We ran PBE on ordered Mg$_{0.8}$Cd$_{0.2}$S [#160] and found that its electron effective mass m* is 0.25 mₑ.
When the (101) surface of C16 Zr2Ni [I4/mcm] (8.0 Å film) is calculated with PBEsol, the surface formation energy is 1.98 J/m2.
We ran LDA on a (11-20) film of PdAu (about 8 Å thick ({110} on the underlying cubic axes)) and found that its theoretical band gap E$_g$ is 0.00 eV.
We ran MACE-MPA-0 (machine-learned potential) on the neutral $\mathrm{Vac_{Ba}}$ defect (site 2 of 2) in Ba$_3$P$_4$ [#9] (supercell size: 28 atoms, chemical potential limit: P-rich) and found that its E$_f$ is 0.69 eV.